{"formula": "La4Cu3MoO12", "sg": "R3m", "case": "element: Cu", "xc": "PBEsol+U+V", "mean U by linear response [eV]": 9.16, "mean V to the ligands by linear response [eV]": 1.15, "d share of the valence-band top by PBEsol+U+V [%]": 7}